tantalum nickel nitride (Ta4Ni2N) (Fd-3m) by r2SCAN -> C11 427 GPa, C12 177 GPa, C44 127 GPa
rubidium copper zirconium selenide (Rb2Cu2ZrSe4) (C2/m) by r2SCAN+rVV10 -> real part of the dielectric function at 633 nm 6.1, imaginary part of the dielectric function at 633 nm 7.9
AgTeSe3 (C2/m) by r2SCAN+rVV10 -> reflectivity for light of wavelength 450 nm 38 %, reflectivity for light of wavelength 550 nm 36 %, reflectivity for light of wavelength 633 nm 32 %, reflectivity for light of wavelength 650 nm 32 %
lanthanum ruthenium phosphide (LaRuP2) (P21/m) by r2SCAN -> lanthanum 5d occupation number per atom 2.0, occupied La 5d band centre relative to EF -3.13 eV, lanthanum 4f occupation number per atom 0.2, occupied La 4f band centre relative to EF -2.02 eV, ruthenium 4d occupation number per atom 7.4, occupied Ru 4d band centre relative to EF -3.02 eV
Cs3SnCl7 (P4/mbm) by r2SCAN+rVV10 -> Bader volume averaged over Cs sites 39.0 Å³, Bader volume averaged over Sn sites 12.2 Å³, Bader volume averaged over Cl sites 33.4 Å³
La-Mg-Au-In compound La3Mg2Au3In (Amm2) by r2SCAN -> formation energy per atom -0.8 eV/atom
BiNb3O9 (P21/m) by HSE06 -> computed electronic band gap 3.4 eV
Fe-Co compound Fe3Co4 (R-3m) by r2SCAN -> free-carrier plasma frequency 6.59 eV, r.m.s. Fermi speed 6.35 ×10⁵ m/s, resistivity–mean free path product (ρλ) 9.25 ×10⁻¹⁶ Ω m², lowest Drude plasma frequency 6.38 eV, Drude plasma energy (maximum over directions) 6.68 eV, ρ0λ along the best axis 8.85 ×10⁻¹⁶ Ω m²